Task: estimate the RPBE result for Ir₅B₄ (P6₃/mmc) (under biaxial strain of +3% in the (0001) plane).
Answer: density of states within about 0.4 eV of the Fermi level 0.405 states/eV per atom

Q: What does vdW-DF-C09 give for LaAl₇N₈ (P4/mmm) (fixed InAl₇N₈ cell)?
A: The density of states within about 0.4 eV of the Fermi level is 0.077 states/eV per atom.

Q: What does DFT-LDA give for GaAl2B3N6 (P3m1) (at 2 GPa)?
A: The density of states within about 0.4 eV of the Fermi level is 0.042 states/eV per atom.

Task: estimate the GGA-PBE result for LiScN₂I₂ (P2₁/c).
Answer: density of states within about 0.4 eV of the Fermi level 0.353 states/eV per atom

Task: estimate the LAK result for Nb₂Pt₃SSe₉ (P3m1) (fixed V₂Pt₃SSe₉ cell).
Answer: density of states within about 0.4 eV of the Fermi level 0.354 states/eV per atom

Q: What does r2SCAN meta-GGA give for WMoAl₁₀ (P312) (at 16 GPa)?
A: The density of states within about 0.4 eV of the Fermi level is 0.152 states/eV per atom.

Task: estimate the DFT-LDA result for Pt4SSe3Te4 (P3m1) (+1% uniaxial strain along [0001]).
Answer: density of states within about 0.4 eV of the Fermi level 0.353 states/eV per atom

Q: What does GGA-PBEsol give for Fe₂PtPdNi₈ (P2/m)?
A: The density of states within about 0.4 eV of the Fermi level is 1.098 states/eV per atom, the spin polarisation near the Fermi level is -56.41 % and the largest spin moment on one atom is 2.960 μB.

Task: estimate the GGA-PBEsol result for Ir₂WTiO₈ (Pm).
Answer: density of states within about 0.4 eV of the Fermi level 0.404 states/eV per atom

Q: What does GGA-PBEsol give for Ag₅CuSn₆ (P3̄m1)?
A: The density of states within about 0.4 eV of the Fermi level is 0.349 states/eV per atom, the shear modulus (Hill average) is 21.30 GPa, the Young's modulus (Hill average) is 58.52 GPa, the elastic constant C11 is 95.96 GPa, the elastic constant C12 is 78.65 GPa and the elastic constant C13 is 51.91 GPa.

Task: estimate the GGA-PBEsol result for TaNbO₄ (P2₁/c).
Answer: density of states within about 0.4 eV of the Fermi level 0.437 states/eV per atom

Q: What does DFT-LDA give for NbMoReWS8 (Pmm2) (+2% biaxial strain in the (010) plane)?
A: The density of states within about 0.4 eV of the Fermi level is 0.336 states/eV per atom, the energy relative to the unstrained cell is 9.899 meV/atom and the mean in-plane stress, positive in tension is 4.691 GPa.

Q: What does GFN1-xTB (tight binding) give for As₂AlB₃N₆ (P3m1) (at 8 GPa)?
A: The density of states within about 0.4 eV of the Fermi level is 0.225 states/eV per atom.

Task: estimate the PW91 result for SnGeSe4 (P21/c) (remark: doubtful).
Answer: density of states within about 0.4 eV of the Fermi level 0.212 states/eV per atom

Task: estimate the GGA-PBE result for RuCo3Si8 (R-3m) (+2.4% uniaxial strain along [1-100]).
Answer: density of states within about 0.4 eV of the Fermi level 0.379 states/eV per atom, energy relative to the unstrained cell 3.062 meV/atom and uniaxial stress, positive in tension 3.050 GPa

Q: What does GGA-PBE give for MoNb₇N₈ (Pmmm)?
A: The density of states within about 0.4 eV of the Fermi level is 0.522 states/eV per atom.